DFT results

Crystal  Functional  Remark  Formation energy of the Ag vacancy [eV]  Formation energy of the Ag self-interstitial [eV]
Ag self-diffusion in bulk fcc Ag  r2SCAN meta-GGA  this method missed its lab check  0.84  2.99